DFT results

HSE06 ΔSCF on r2SCAN+rVV10 geometries gives a Cl atom (bonded to In; Cl-In 2.36 Å) of intact adsorbed InCl3 on amorphous Al2O3 with 7.2 OH groups/nm² (surface concentration Γ = 0.90 nm⁻²) (remark: not checked against measurements; one small patch, and a learned potential made the glass; the surface is metastable, as it has a lower form; a bond of the surface opens) a Cl 2p3/2 core-level shift (CLS) from the line of Cl bound to In in gas-phase InCl3 of -2.95 eV.
PBEsol ΔSCF on r2SCAN+rVV10 geometries gives a Cl atom (in Cl4Ta; bonded to Ta, and to Mo of the surface) of reacted TaCl5 (split into Cl4Ta (on Mo and O) and Cl (on Mo)) on O-covered Mo(110) (0.50 ML, threefold sites, 2×1) (surface concentration Γ = 0.89 nm⁻²) (remark: not checked against measurements; other products may be lower) a Cl 2p3/2 core-electron binding energy (CEBE) shift, with the work function of the surface without adsorbate added, vs. the mean CEBE of the inequivalent Cl atoms attached to Ta in an isolated TaCl5 molecule of -1.80 eV.
HSE06 ΔSCF on r2SCAN+rVV10 geometries gives a Cl atom (bonded to Al, and to Si of the surface) of intact adsorbed AlMe2Cl on bare Si(100) p(2×2) surface with tilted dimers (surface concentration Γ = 0.85 nm⁻²) (remark: not checked against measurements; partly dissociated, with a bond stretched by over 18%; at best metastable, as a reacted form is lower) a core-level Cl 2p3/2 binding-energy shift (relative to Cl bonded to Al in gaseous AlMe2Cl) of -0.79 eV.
HSE06 ΔSCF on r2SCAN+rVV10 geometries gives a Cl atom (in Cl3Ta; bonded to Ta; accepting an H bond from O; Cl-Ta 2.33 Å; one of 2 alike) of the adsorbed product of the step O-H* + O-TaCl4* → (O)2TaCl3* + HCl (earlier: TaCl5 binds at O-H and loses Cl as HCl) on amorphous SiO2 with 4.1 OH per nm² (coverage 0.69 per nm²) (remark: not checked against measurements; one small patch, and a learned potential made the glass; the surface is metastable, as it has a lower form; the product may have lower forms) a Cl 2p3/2 BE shift (ref. average of the inequivalent Ta-bonded Cl atoms in TaCl5 gas) of -0.44 eV.
PBEsol ΔSCF on r2SCAN+rVV10 geometries predicts that a Cl atom (bonded to Si, and to Ru of the surface; one of 4 alike) of intact adsorbed Si2Cl6 on bare RuAl(110) (coverage 1.00 per nm²) (remark: not checked against measurements; at best metastable, as a reacted form is lower) has a ΔBE(Cl 2p3/2) vs. Cl bonded to Si in Si2Cl6(g) (adsorbate-free surface work function Φ added) of -1.14 eV.
RPBE ΔSCF on r2SCAN+rVV10 geometries predicts that a Cl atom (bonded to Mo; one of 2 alike) of intact adsorbed MoOCl4 on Ru(0001)-(2×2) with 0.25 ML of O in hcp sites (surface concentration Γ = 0.99 nm⁻²) (remark: not checked against measurements; at best metastable, as a reacted form is lower) has a ΔBE(Cl 2p3/2) vs. Cl bonded to Mo in MoOCl4(g) (adsorbate-free surface work function Φ added) of -3.06 eV.
r2SCAN ΔSCF on r2SCAN+rVV10 geometries predicts that a Cl atom (in Cl2Si; bonded to Si, and to Rh of the surface) of reacted SiH2Cl2 (split into Cl2Si (on Rh) and 2 × H (on Rh)) on bare Rh(111) (coverage 1.01 per nm²) (remark: not checked against measurements; other products may be lower) has a ΔBE(Cl 2p3/2) vs. Cl bonded to Si in SiH2Cl2(g) (adsorbate-free surface work function Φ added) of -2.48 eV, a Cl 2p3/2 initial-state shift vs. Si-bound Cl in SiH2Cl2(g), adsorbate-free surface work function added of 0.72 eV and a final-state term of ΔBE(Cl 2p3/2) vs. Cl bonded to Si in gas-phase SiH2Cl2, after adding the work function Φ of the adsorbate-free surface of -3.20 eV.
HSE06 ΔSCF on r2SCAN+rVV10 geometries predicts that a Cl atom (bonded to Si, and to Zn of the surface) of intact adsorbed Si2Cl6 on InGaZnO4 (amorphous, bare surface) (surface concentration Γ = 0.86 nm⁻²) (remark: not checked against measurements; one small patch, and a learned potential made the glass; at best metastable, as a reacted form is lower) has a Cl 2p3/2 core-level shift (CLS) from the line of Cl bound to Si in gas-phase Si2Cl6 of -0.56 eV.